monoclinic Ag2Se2O7 (C2/m); r²SCAN with spin–orbit coupling; r²SCAN energy gap with spin-orbit interaction: 0.69 eV
AuCl (I41/amd); r²SCAN with spin–orbit coupling; r²SCAN energy gap with spin-orbit interaction: 1.42 eV
CsRb2AlAs2 (Ibam); r²SCAN with spin–orbit coupling; r²SCAN energy gap with spin-orbit interaction: 0.73 eV
monoclinic Rb3Sr2PaO6 (C2/m); r²SCAN with spin–orbit coupling; r²SCAN energy gap with spin-orbit interaction: 3.56 eV
monoclinic Li2PbHgF8 (C2/m); r²SCAN with spin–orbit coupling; r²SCAN energy gap with spin-orbit interaction: 2.32 eV
monoclinic Na2LaBiTe4 (P2/m); r²SCAN with spin–orbit coupling; r²SCAN energy gap with spin-orbit interaction: 1.14 eV
monoclinic Sb2AsSe2 (C2/m); r²SCAN with spin–orbit coupling; r²SCAN energy gap with spin-orbit interaction: 0.12 eV
trigonal SrScInBr6 (P-31c); r²SCAN with spin–orbit coupling; r²SCAN energy gap with spin-orbit interaction: 2.22 eV
orthorhombic Cs2Cu2HfSe4 (C222); r²SCAN with spin–orbit coupling; r²SCAN energy gap with spin-orbit interaction: 2.04 eV
triclinic KTe2F9 (P-1); r²SCAN with spin–orbit coupling; r²SCAN energy gap with spin-orbit interaction: 5.13 eV
cubic Cs2RbTlF6 (Fm-3m); r²SCAN with spin–orbit coupling; r²SCAN energy gap with spin-orbit interaction: 4.47 eV
rhombohedral Tl2O (thallium(I) oxide) (R-3m); r²SCAN with spin–orbit coupling; r²SCAN energy gap with spin-orbit interaction: 0.72 eV
C19H15F3N2 (P-1); r²SCAN with spin–orbit coupling; r²SCAN energy gap with spin-orbit interaction: 2.73 eV
tetragonal Ag2CuVTe4 (P-42m); r²SCAN with spin–orbit coupling; r²SCAN energy gap with spin-orbit interaction: 0.57 eV
orthorhombic CsAgO2 (Cmcm); r²SCAN with spin–orbit coupling; r²SCAN energy gap with spin-orbit interaction: 1.51 eV
Hf2Ni2InBi (I-42d); r²SCAN with spin–orbit coupling; r²SCAN energy gap with spin-orbit interaction: 0.36 eV